Computed values

| Crystal | Case | Method | Remark | Result |
|---|---|---|---|---|
| silyl-transfer reaction Hf(CH3O)4 + Si2H6 → Hf(CH3O)3(SiH3) + SiH3OCH3 in the gas phase | - | PBE0-D3(BJ)//ωB97X-D3(BJ) | not checked against measurements | enthalpy of reaction at 298 K 71.3 kJ/mol |
| the gas-phase reaction Al(N(CH3)2)2(Me-amd) → AlH(N(CH3)2)(Me-amd) + CH3NCH2 | Me-amd: N,N'-dimethylacetamidinate | r2SCAN-D4//PBE0-D3(BJ) | not checked against measurements | reaction enthalpy at 298 K 168.7 kJ/mol |
| gas-phase reaction Y(OEt)3 → YH(OEt)2 + MeCHO | - | CCSD(T)//PBE0-D3(BJ) | not checked against measurements | reaction enthalpy at 298 K 243.8 kJ/mol |
| gas-phase reaction SiMe3(OtBu) → SiMe3(OH) + Me2C=CH2 | - | ωB97M-V//PBE0-D3(BJ) | not checked against measurements | reaction enthalpy at 298 K 58.6 kJ/mol; Gibbs energy change on reaction at 298 K and 1 bar 3 kJ/mol; Gibbs energy change on reaction at 500 K and 1 bar -36 kJ/mol; Gibbs energy change on reaction at 700 K and 1 bar -76 kJ/mol |
| gas-phase ligand exchange ScCp3 + AlH3 → ScHCp2 + AlH2Cp | - | ωB97M-V//ωB97X-D3(BJ) | not checked against measurements | enthalpy of reaction at 298 K 26.5 kJ/mol; reaction Gibbs energy ΔrG at 100 °C and 1 bar 4.3 kJ/mol; reaction Gibbs energy ΔrG at 200 °C and 1 bar -1.2 kJ/mol; reaction Gibbs energy ΔrG at 300 °C and 1 bar -6.7 kJ/mol; reaction Gibbs energy ΔrG at 400 °C and 1 bar -12.2 kJ/mol |
| ligand exchange between TiI4 and SiH3N(CH3)2 to give Ti(N(CH3)2)I3 and SiH3I in the gas phase | - | ωB97M-V//ωB97X-D3(BJ) | not checked against measurements | enthalpy of reaction at 298 K -15.9 kJ/mol; reaction Gibbs energy ΔrG at 100 °C and 1 bar -19.9 kJ/mol; reaction Gibbs energy ΔrG at 200 °C and 1 bar -21.1 kJ/mol; reaction Gibbs energy ΔrG at 300 °C and 1 bar -22.3 kJ/mol; reaction Gibbs energy ΔrG at 400 °C and 1 bar -23.6 kJ/mol |
| gas-phase oxidative addition Rh(C2H4)Cp + CH4 → RhH(C2H4)(CH3)Cp | - | r2SCAN-D4//ωB97X-D3(BJ) | the same calculation in ωB97M-V missed its lab check on transition metals' reaction enthalpies | enthalpy of reaction at 298 K -49.3 kJ/mol |
| gas-phase reaction WCl5 + HF → WFCl4 + HCl | - | ωB97M(2)//PBE0-D3(BJ) | spin-orbit coupling is treated only roughly | reaction enthalpy at 298 K -14.2 kJ/mol |
| the gas-phase oxidative addition CoCp(CO) + CH4 → CoH(CH3)Cp(CO) | - | r2SCAN-D4//ωB97X-D3(BJ) | the same calculation in ωB97M-V missed its lab check on transition metals' reaction enthalpies; a species has a lower, rearranged form; a species is a high-lying singlet, not what would really form | enthalpy of reaction at 298 K 7.6 kJ/mol |
| gas-phase reaction RuO4 + SiH3OH → RuO3(OSiH3)(OH) | second reactant: a molecular model of a lone silanol, in its smallest model; surface modeled: silica | PBE0-D3(BJ)//ωB97X-D3(BJ) | not checked against measurements; a species has a lower, rearranged form | enthalpy of reaction at 298 K 89.1 kJ/mol |
| gas-phase protolysis Ni(acac)2 + HCl → Ni(acac)Cl + Hacac | Hacac: acetylacetone (enol), acac: acetylacetonate | ωB97M-V//ωB97X-D3(BJ) | this method missed its lab check on transition metals' reaction enthalpies; a ground state's spin is unsure | enthalpy of reaction at 298 K 27.4 kJ/mol; reaction Gibbs energy ΔrG at 100 °C and 1 bar 10.4 kJ/mol; reaction Gibbs energy ΔrG at 200 °C and 1 bar 5.7 kJ/mol; reaction Gibbs energy ΔrG at 300 °C and 1 bar 1.1 kJ/mol; reaction Gibbs energy ΔrG at 400 °C and 1 bar -3.3 kJ/mol |
| the gas-phase protolysis Ru(EtCp)(dmpd) + HCl → Ru(EtCp)Cl + Hdmpd | Hdmpd: 2,4-dimethyl-1,3-pentadiene, dmpd: 2,4-dimethylpentadienyl | PW6B95-D3(BJ)//ωB97X-D3(BJ) | the same calculation in ωB97M-V missed its lab check on transition metals' reaction enthalpies | enthalpy of reaction at 298 K 101.6 kJ/mol |
| gas-phase reaction cyclo[C(CH(CH3)2)CH2CH2CH(CH3)CH2CH] → cyclo[C(C(CH2)(CH3))CH2CH2CH(CH3)CH2CH] + H2 | - | ωB97M(2)//PBE0-D3(BJ) | not checked against measurements | reaction enthalpy at 298 K 113.4 kJ/mol |
| gas-phase reaction cyclo[CH2CH2CH2CHCH] → CpH + H2 | - | PBE0-D3(BJ) | not checked against measurements | reaction enthalpy at 298 K 112.1 kJ/mol; ΔrS(298 K, 1 bar) 114 J/(mol K) |
| gas-phase reaction RhH(PF3)4 → RhH(PF3)3 + PF3 | - | optB88-vdW//PBE0-D3(BJ) | not checked against measurements | reaction enthalpy at 298 K 111.2 kJ/mol |
| gas-phase ligand exchange Ir(C2H4)2Cp + AlH3 → IrH(C2H4)2 + AlH2Cp | - | r2SCAN-D4//ωB97X-D3(BJ) | not checked against measurements | enthalpy of reaction at 298 K 86.3 kJ/mol |